Simulation summary

a-SiO2 with OH coverage of 4.1 nm⁻², Cl atom (in C3H7ClSi; bonded to Si; accepting an H bond from O) of the adsorbed product of the step O-H* + O-Si(nPr)Cl2* → (O)2Si(nPr)Cl* + HCl (earlier: Si(nPr)Cl3 binds at O-H and loses Cl as HCl), coverage 0.69 per nm² / HSE06 ΔSCF on r2SCAN+rVV10 geometries (remark: its lab check passed, but had no case like this; one small patch, and a learned potential made the glass; the surface is metastable, as it has a lower form; the product may have lower forms) / Cl 2p3/2 BE (vs. E_vac of the adsorbate-free surface, one-point calibration to experiment): 206.01 eV
Ru(0001), with a quarter layer of O in hcp hollows (2×2), Cl atom (bonded to In) of intact adsorbed InCl3, coverage 0.99 per nm² / r2SCAN ΔSCF on r2SCAN+rVV10 geometries (remark: its lab check passed, but had no case like this; partly dissociated, with a bond stretched by over 18%; at best metastable, as a reacted form is lower) / chlorine 2p3/2 electron binding energy below the Fermi level after calibration against a single experimental peak: 197.85 eV
hydroxyl-covered monoclinic HfO2(-111) with OH densities of 2.3 nm⁻² (terminal) and 2.3 nm⁻² (bridging), Cl atom (in Cl2HHfO; bonded to Hf) of the adsorbed product of the step O-HfCl3* + H2O → O-HfCl2(OH)* + HCl (earlier: HfCl4 binds at O-H and loses Cl as HCl), coverage 0.76 per nm² / r2SCAN ΔSCF on r2SCAN+rVV10 geometries (remark: its lab check passed, but had no case like this; the product may have lower forms) / Cl 2p3/2 BE (vs. E_vac of the adsorbate-free surface, one-point calibration to experiment): 203.89 eV